DFT results

amorphous multicomponent oxide with In, Ga and Zn cations in a mole ratio of 1:4:1, O atom (bonded to 1 In and 3 Ga; 3.44 Å from the defect) at interstitial H (charge +1; as a hydroxyl; nearest metals Ga at 2.3 Å, Zn at 2.3 Å, Ga at 2.4 Å, Ga at 2.5 Å and In at 2.8 Å) / HSE06 on r²SCAN geometries (remark: such values missed their lab check; a learned potential made the glass) / ¹⁷O quadrupole coupling constant (C_Q): 3.77 MHz
a-InGaO (In:Ga = 2:1), O atom (bonded to 3 In; 3.95 Å from the defect) at an O vacancy (charge 0; the missing O was bonded to 2 In and 1 Ga; nearest metals Ga at 1.6 Å, In at 2.0 Å, In at 2.6 Å, In at 3.1 Å and In at 3.4 Å) / HSE06 on r²SCAN geometries (remark: such values missed their lab check; a learned potential made the glass) / ¹⁷O quadrupole coupling constant (C_Q): 5.86 MHz
amorphous multicomponent oxide with In, Ga and Zn cations in a mole ratio of 10:1:1, O atom (bonded to 4 In at 2.17 to 2.40 Å), defect-free, quenched sample 7 / r²SCAN with semicore states (remark: such values missed their lab check; a learned potential made the glass) / ¹⁷O quadrupole coupling constant (C_Q): 1.59 MHz
amorphous In-Ga-Zn oxide (In:Ga:Zn = 1:1:2), O atom (bonded to 1 In and 3 Zn; 3.49 Å from the defect) at interstitial H (charge +1; as a hydroxyl; nearest metals Zn at 2.4 Å, Zn at 2.6 Å, Ga at 2.6 Å, In at 2.8 Å and Ga at 2.8 Å) / r2SCAN meta-GGA (remark: such values missed their lab check; a learned potential made the glass) / ¹⁷O quadrupole coupling constant (C_Q): 2.36 MHz / electric field gradient asymmetry parameter: 0.51
a-GaZnO (Ga:Zn = 2:1), O atom (bonded to 2 Ga and 1 Zn at 1.80 to 2.01 Å), defect-free, quenched sample 3 / r²SCAN with semicore states (remark: such values missed their lab check; a learned potential made the glass) / ¹⁷O quadrupole coupling constant (C_Q): 4.60 MHz
a-InGaO (In:Ga = 1:2), O atom (bonded to 4 Ga; 2.71 Å from the defect) at an O vacancy (charge 0; the missing O was bonded to 1 In and 2 Ga; nearest metals Ga at 1.6 Å, In at 1.7 Å, Ga at 1.9 Å, Ga at 3.0 Å and Ga at 3.4 Å) / LAK on r²SCAN geometries (remark: such values missed their lab check; a learned potential made the glass; the sign means little, as η is near 1) / ¹⁷O quadrupole coupling constant (C_Q): 2.36 MHz
a-GaZnO (Ga:Zn = 1:5), O atom (bonded to 1 Ga and 2 Zn; 2.10 Å from the defect) at interstitial H (charge -1; as a hydroxyl; nearest metals Zn at 2.3 Å, Zn at 2.5 Å, Zn at 2.8 Å, Zn at 3.0 Å and Zn at 3.4 Å) / r2SCAN meta-GGA (remark: such values missed their lab check; a learned potential made the glass; metals trap two of the electrons, and in HSE06 such forms are almost never as stable as charge +1; includes a lasting rearrangement of the glass) / ¹⁷O quadrupole coupling constant (C_Q): 4.67 MHz / electric field gradient asymmetry parameter: 0.87
amorphous In-Ga-Zn oxide (In:Ga:Zn = 2:1:3), O atom (bonded to 3 In and 1 Ga; 3.00 Å from the defect) at an O vacancy holding one H (charge -1; as H on metal; the missing O was bonded to 1 Ga and 3 Zn; nearest metals Ga at 1.8 Å, Zn at 1.9 Å, Zn at 2.5 Å, Zn at 2.9 Å and Zn at 3.3 Å) / LAK on r²SCAN geometries (remark: such values missed their lab check; a learned potential made the glass; it may ionize in a larger cell; metals trap two of the electrons, and in HSE06 such forms are almost never as stable as charge +1; the sign means little, as η is near 1) / ¹⁷O quadrupole coupling constant (C_Q): 1.88 MHz
amorphous multicomponent oxide with In, Ga and Zn cations in a mole ratio of 1:2:1, O atom (bonded to 1 In and 3 Ga; 3.86 Å from the defect) at interstitial H (charge -1; as a hydroxyl; nearest metals Ga at 2.5 Å, Ga at 2.5 Å, Ga at 2.8 Å, In at 2.8 Å and In at 3.0 Å) / LAK on r²SCAN geometries (remark: such values missed their lab check; a learned potential made the glass; it may ionize in a larger cell; metals trap two of the electrons, and in HSE06 such forms are almost never as stable as charge +1; includes a lasting rearrangement of the glass; the sign means little, as η is near 1) / ¹⁷O quadrupole coupling constant (C_Q): -1.31 MHz
a-GaZnO (Ga:Zn = 5:1), O atom (bonded to 3 Ga; 2.84 Å from the defect) at interstitial H (charge -1; as H on metal; nearest metals Ga at 1.6 Å, Zn at 2.2 Å, Zn at 2.8 Å, Ga at 2.9 Å and Ga at 3.0 Å) / r2SCAN meta-GGA (remark: such values missed their lab check; a learned potential made the glass; usually not the lowest form at this charge) / ¹⁷O quadrupole coupling constant (C_Q): 6.04 MHz / electric field gradient asymmetry parameter: 0.10
amorphous multicomponent oxide with In, Ga and Zn cations in a mole ratio of 2:3:1, O atom (bonded to 2 In and 1 Zn; 2.40 Å from the defect) at an O vacancy (charge +2; the missing O was bonded to 2 In and 1 Ga; nearest metals In at 2.1 Å, In at 2.4 Å, Ga at 2.8 Å, Ga at 3.1 Å and Zn at 3.3 Å) / LAK on r²SCAN geometries (remark: such values missed their lab check; a learned potential made the glass; includes a lasting rearrangement of the glass) / ¹⁷O quadrupole coupling constant (C_Q): 4.92 MHz
amorphous In-Ga oxide (In:Ga = 1:5), O atom (bonded to 3 Ga; 2.82 Å from the defect) at an O vacancy (charge +2; the missing O was bonded to 3 Ga; nearest metals Ga at 2.0 Å, Ga at 2.0 Å, Ga at 2.3 Å, Ga at 2.8 Å and Ga at 3.0 Å) / LAK on r²SCAN geometries (remark: such values missed their lab check; a learned potential made the glass) / ¹⁷O quadrupole coupling constant (C_Q): 4.45 MHz